Benchmark for Kr (Fm-3m)

Lattice constant a: calculated: HSE06+D3 6.028 Å | lab: 5.71 Å (fcc); 5.721 Å (fcc, 58 K); 5.72 Å (fcc); 5.81 Å (fcc, solidified gas)